TiMo3Se2Te6 (P3m1, no. 156) (under biaxial strain of -1.5% in the (0001) plane) was studied in r2SCAN+rVV10, where its lattice strain perpendicular to the (0001) planes equals 0.807 %. Within HSE06, IrCr2PO8 (Cmmm, no. 65) (remark: doubtful) is found to have a net magnetic moment μ of 0.3 μB per atom. Within evGW0@r2SCAN, Nb2GeO6 (C2/c, no. 15) (with the lattice vectors of Nb2SnO6) is found to have a calculated bandgap energy of 3.4 eV. Within r2SCAN, cesium sodium ytterbium iodide (Cs2NaYbI6) (Fm-3m, no. 225) is found to have an electron band mass of 0.94 mₑ. NbIr2 (P6/mmm) was studied in HSE06 (remark: without LO-TO splitting), where its maximum zone-center phonon frequency (no LO-TO splitting) equals 224 cm⁻¹. the Ti-Nb-Mo-Al compound TiNbMoAl2 (P-1, no. 2) ([001] axis strained uniaxially by +2%) was studied in mBEEF, where its electronic density of states near the Fermi level (within about 0.2 eV) equals 0.732 states/eV per atom. C6H12Se2 (P-1, no. 2) was studied in r2SCAN+D3(BJ), where its electron band mass equals 2.63 mₑ. Cd4BeSTe4 (R3m) was studied in GW (G₀W₀@r2SCAN), where its calculated lowest direct bandgap equals 1.390 eV. Within vdW-DF2, the Cr-Zn-Co-Ni compound Cr2Zn2CoNi (Amm2, no. 38) is found to have a V/N of 13 Å^3/atom. Li2RaTiSe4 (I-42m) was studied in MS0, where its calculated bandgap energy equals 2.1 eV. Within PBEsol, Pb2P2O5 (Immm, no. 71) is found to have an electronic density of states near the Fermi level (within about 0.2 eV) of 0.098 states/eV per atom. cubic In2CdS4 was studied in r2SCAN, where its formation energy from the elements equals -0.8 eV atom⁻¹. Within revTPSS, yttrium gallium nitride (Y6Ga2N) (Fm-3m, no. 225) is found to have an electronic density of states near the Fermi level (within about 0.2 eV) of 0.694 states/eV per atom. the Pt-Cu compound Pt5Cu (Amm2, no. 38) was studied in LDA (remark: doubtful: it includes the strain energy of another functional's geometry), where its energy per atom referenced to the Cmmm structure equals 83.28 meV atom⁻¹. Within r2SCAN, magnesium mercury zinc sulfide (Mg2HgZnS4) (Cm, no. 8) is found to have a V/N of 23 Å^3/atom. BaFeS2O8 (P-3m1) (-0.75% uniaxial strain along [0001]) was studied in HSE06, where its lattice parameter along the a axis equals 5.228 Å, its c-axis lattice parameter equals 7.387 Å, its calculated density equals 3.659 g/cc, its mean nearest-neighbour distance equals 1.639 Å, its shortest center-to-vertex distance in the Ba coordination polyhedron equals 2.854 Å and its distance from Ba to its farthest first-shell neighbor equals 3.046 Å.